Computed values

| crystal | case | functional | remark | result |
|---|---|---|---|---|
| amorphous mixed oxide of indium, gallium and zinc in the atomic proportions 3:1:1 | O atom (bonded to 2 In and 1 Ga; 3.56 Å from the defect) at an O vacancy (charge +2; the missing O was bonded to 3 In and 1 Zn; nearest metals In at 2.5 Å, In at 2.6 Å, Zn at 2.7 Å, In at 2.9 Å and In at 3.4 Å) | LAK on r²SCAN geometries | such values missed their lab check; a learned potential made the glass | ¹⁷O C_Q 5.85 MHz |
| CH3* → CH2* + H* on Si-terminated NbSi2(10-12) with 11.7 Si/nm² preadsorbed | simulation cell of 1.53 nm² in the surface plane | harmonic transition-state theory on r²SCAN+rVV10//rev-vdW-DF2 | the same calculation in rev-vdW-DF2 missed its lab check on clean surfaces' barriers; the layer has a lower arrangement that the search missed | 200 °C forward rate constant, log10(k/s⁻¹) -5.4; 300 °C forward rate constant, log10(k/s⁻¹) -2.1; 400 °C forward rate constant, log10(k/s⁻¹) 0.2; log10 of the backward rate constant in site⁻¹ s⁻¹ at 300 °C and unit coverages -4.3 |
| hexagonal lanthana | point defect Cr_La, charge -2, spin 5/2, about C1 symmetry, nucleus: La with 8 O at 2.35 to 2.92 Å, 5.52 Å from the atom with the most spin | r²SCAN on HSE06 geometries | this charge is never the stable one; the ground state is unsure | Voronoi spin population of the atom 0.005 electrons |
| TiO2-terminated tetragonal SrTiO3(001), initially clean, with 14.9 HF nm⁻² adsorbed | lateral cell area of 1.21 nm² | r²SCAN+rVV10 | a rebuilt layer, which a real surface needn't reach; from a provisional projection | mean ICOHP per H–O bond, added H with 1 O neighbours -9.29 eV; mean ICOBI per H–O bond, added H with 1 O neighbours 0.75 |